{"formula": "otherwise H-covered Si(001)-2×1, strained by −3.0% in its plane", "case": "reaction Cl* + H* → HCl(g) (recombinative desorption) at the two atoms of one dimer (Si-Cl and Si-H), 2.22 nm² cell", "xc": "ωB97M-V//r²SCAN+rVV10 with a CCSD(T) cluster correction", "remark": "not checked against measurements", "overall reaction energy, products separated [eV]": 3.05, "surface reaction energy excluding product desorption [eV]": 2.79, "energy cost of desorbing the gaseous product from the surface [eV]": 0.27}
{"formula": "an O vacancy in amorphous In-Ga-Zn oxide (In:Ga:Zn = 2:1:3)", "case": "Fermi level at the conduction band minimum, against ½O2", "xc": "HSE06 (relaxed in HSE06)", "remark": "a learned potential made the glass; not checked against measurements; some of its traps are shallow in r2SCAN, and may ionise in a larger cell", "SD of E_form over sites (charge state 0) [eV]": 0.39}
{"formula": "otherwise H-covered Ge(001)-2×1", "case": "reaction Si2H6(g) → Si2H5* + H* (dissociative adsorption) at the two atoms of one dimer (bare Ge and bare Ge), 2.56 nm² cell", "xc": "rev-vdW-DF2//r²SCAN+rVV10", "remark": "r2SCAN+rVV10 missed its lab check on barriers", "Ea from the adsorbed state [eV]": 0.61, "transition-state energy relative to the separated reactants [eV]": 0.16, "reverse barrier height Eb,rev [eV]": 1.56, "energetic span of the reaction path (largest rise from any state to a later one) [eV]": 0.61}
{"formula": "baddeleyite-type HfO2", "case": "O monovacancy next to substitutional In on the Hf site, O site with Hf coordination number 3 and average bond distance 2.08 Å, supercell moment 1 μB for charge +2, 0 μB for charge +1", "xc": "HISS + one-dimensional multiphonon theory with HSE06 coupling", "remark": "the host also self-traps holes; from an extrapolated curve; such values missed their lab check badly, and real capture can be far faster", "direct multiphonon hole capture cross-section at 300 K, charge state +1 [cm²]": 4.9e-18}
{"formula": "clean Co(0001)", "case": "ordered monolayer of the carboxylic acid C12H24O2 (R-COOH → RCOO* + ½ H2, R = undecyl)", "xc": "rev-vdW-DF2", "remark": "this kind of calculation missed its lab check", "coverage Γ of lowest E per molecule (tested at 3.81, 4.76 and 5.44) [molecules/nm²]": 4.76}
{"formula": "InN", "sg": "#186", "case": "Sb substituting for N at the I2 intrinsic stacking fault on (0001), defect charge of 0", "xc": "HSE06 on r²SCAN geometries", "remark": "not checked against measurements", "segregation energy at the site closest to the fault plane (negative = bound) [eV]": -0.222}
{"formula": "the gas-phase dissociative electron attachment e⁻ + SnMeCl → SnMe⁻ + Cl", "xc": "CCSD(T)//ωB97X-D3(BJ)", "remark": "not checked against measurements", "thermochemical threshold Eth(0 K) [eV]": 3.04}
{"formula": "the gas-phase dissociation SiEtF3⁺ → SiEtF2 + F⁺", "xc": "ωB97M-V//ωB97X-D3(BJ)", "remark": "not checked against measurements", "dissociation energy at 0 K [eV]": 13.68}
{"formula": "Cu2O(100) with 5.6 bridging OH per nm² (a model of copper's native oxide)", "case": "bis(cyclopentadienyl)dimethylhafnium adsorbed, 1.43 nm² cell, gas at 10 Pa", "xc": "transition-state theory on r²SCAN+rVV10", "remark": "not checked against measurements", "common logarithm of the fraction of sites occupied by the intact molecule at equilibrium at 250 °C, disregarding reactions": -5.0}
{"formula": "amorphous Ta2O5 with 4.7 OH/nm²", "case": "reaction Mo(CO)6 → Mo(CO)5* + CO, 1.27 nm² surface unit cell, gas-phase pressure of 10 Pa", "xc": "transition-state theory on HSE06-D3(BJ)//r²SCAN+rVV10", "remark": "r2SCAN+rVV10 missed its lab check on sticking probabilities; one patch of a glass that a learned potential made; the slab has a lower form", "Arrhenius activation energy for reaction from the adsorbed state (250 °C) [eV]": 1.27, "log10 of the rate constant from the adsorbed state in s⁻¹ at 250 °C": 0.8, "decadic logarithm of the reverse reaction rate constant, k in s⁻¹, at 250 °C": 6.0, "log10 of the reactive sticking coefficient at 250 °C": -7.9}
{"formula": "Mo_2 on 2D hexagonal BN (monolayer)", "case": "not reacted with the substrate", "xc": "r²SCAN+rVV10", "remark": "this method missed its lab check; the flat form isn't level", "energy of the heaped or upright form less the flat-lying form [eV]": 0.15}
{"formula": "amorphous InGaZnO_x (In/Ga/Zn molar ratio 10/1/1)", "case": "In atom (with a share of the trapped electrons; neighbours O at 2.18, 2.22, 2.24, 2.30 and 2.63 Å; nearest metal In at 3.15 Å; 1.86 Å from the defect) at an O vacancy (charge 0; the missing O was bonded to 2 In and 1 Zn; nearest metals In at 1.7 Å, In at 1.9 Å, Zn at 2.1 Å, In at 3.4 Å and In at 3.5 Å)", "xc": "LAK on r²SCAN geometries", "remark": "such values missed their lab check, which had only other elements; a learned potential made the glass; it may ionize in a larger cell", "C_Q(¹¹⁵In) [MHz]": -110, "asymmetry parameter η of the electric field gradient tensor": 0.64}
{"formula": "zincite (ZnO)", "case": "substitutional Sn on the Zn site next to substitutional Al on the Zn site, charge +1, atom: Al with 4 O at 1.76 to 1.80 Å, part of the defect", "xc": "HSE06 ΔSCF on r²SCAN geometries", "remark": "such values missed their lab check, which had only other elements", "Al 2p core-level binding energy shift relative to substitutional Al on the Zn site in charge state +1 [eV]": -0.28}
{"formula": "6-cation-layer brookite TiO2(001) slab in vacuum", "case": "indices based on a 9.2 × 5.4 × 5.1 Å unit cell, +2% in-plane biaxial strain, no adsorbates", "xc": "r²SCAN+rVV10", "remark": "the same calculation in HSE06 missed its lab check; the k-mesh can miss a band edge", "IE from the bulk valence band edge (two-face mean) [eV]": 7.49}
{"formula": "amorphous InGaZnO_x (In/Ga/Zn molar ratio 3/1/1)", "case": "In atom (with a share of the trapped electrons; neighbours O at 2.12, 2.17, 2.19, 2.36 and 2.41 Å; nearest metal In at 3.04 Å; 3.37 Å from the defect) at interstitial H (charge -1; as a hydroxyl; nearest metals In at 2.5 Å, In at 2.6 Å, In at 2.7 Å, Zn at 2.8 Å and In at 2.8 Å)", "xc": "r2SCAN meta-GGA", "remark": "such values missed their lab check, which had only other elements; a learned potential made the glass; metals trap two of the electrons, and in HSE06 such forms are almost never as stable as charge +1; includes a lasting rearrangement of the glass", "C_Q(¹¹⁵In) [MHz]": -219, "asymmetry parameter η of the electric field gradient tensor": 0.24}
{"formula": "the gas-phase ion-pair formation e⁻ + IrCl(CO)2 → IrCl(CO)⁻ + CO⁺ + e⁻", "xc": "ωB97M-V//ωB97X-D3(BJ)", "remark": "not checked against measurements", "thermochemical threshold Eth(0 K) [eV]": 13.31}